{"formula": "Cu2SiS3(010) [Cc]/K3AuO(110) [Pm-3m] interface", "xc": "r2SCAN+rVV10 with HSE06 band edges", "barrier height for holes going from Cu2SiS3 to K3AuO [eV]": -0.872, "barrier height for electrons going from K3AuO to Cu2SiS3 [eV]": 0.227}
{"formula": "Mg3Nb6O11(11-20) [P-3m1]/Si3Ge(112) [P-4m2] [diamond structure (110)] interface", "xc": "r2SCAN+rVV10 with HSE06 band edges", "barrier height for holes going from Mg3Nb6O11 to Si3Ge [eV]": -0.718, "barrier height for electrons going from Si3Ge to Mg3Nb6O11 [eV]": -0.362}
{"formula": "Sr3V2O8(0001) [R-3m]/Al5C3N(0001) [P63/mmc] interface", "xc": "r2SCAN+rVV10 with HSE06 band edges", "barrier height for holes going from Sr3V2O8 to Al5C3N [eV]": -3.24, "barrier height for electrons going from Al5C3N to Sr3V2O8 [eV]": -0.311}
{"formula": "Ia-3 Sc2O3(100) on Fm-3m K2SnCl6(100)", "xc": "r2SCAN+rVV10 with HSE06 band edges", "barrier height for holes going from Sc2O3 to K2SnCl6 [eV]": 1.38, "barrier height for electrons going from K2SnCl6 to Sc2O3 [eV]": 3.37}
{"formula": "GaSe(0001) [P-6m2]/ZnS(0001)A [P63mc] [4H polytype] interface", "xc": "r2SCAN+rVV10 with HSE06 band edges", "barrier height for holes going from GaSe to ZnS [eV]": 1.48, "barrier height for electrons going from ZnS to GaSe [eV]": -0.181}
{"formula": "HfZrO4(102) [P21] [ferroelectric hafnia (210)]/Mg3P2O8(011) [P21/c] interface, coincidence cell 2", "xc": "r2SCAN+rVV10 with HSE06 band edges", "barrier height for holes going from HfZrO4 to Mg3P2O8 [eV]": 1.17, "barrier height for electrons going from Mg3P2O8 to HfZrO4 [eV]": -0.353}
{"formula": "Pn-3m Ag2O(110) on Pm-3m LaAlO3(110)", "xc": "r2SCAN+rVV10 with HSE06 band edges", "barrier height for holes going from Ag2O to LaAlO3 [eV]": 1.44, "barrier height for electrons going from LaAlO3 to Ag2O [eV]": -2.39}
{"formula": "R-3m RbLaO2(10-14) on P63/mmc WS2(0001), fit 2", "xc": "r2SCAN+rVV10 with HSE06 band edges", "barrier height for holes going from RbLaO2 to WS2 [eV]": 0.202, "barrier height for electrons going from WS2 to RbLaO2 [eV]": 3.44}